compound; symmetry; theory; p-type doping limit above the valence-band top [eV]; n-type doping limit below the conduction-band bottom [eV]
beta-gallium oxide; -; r²SCAN; 1.01; -0.96
BeTe; F-43m; r²SCAN; -0.97; 0.61
GaAlN2; P3m1, #156; r²SCAN; 0.32; -0.47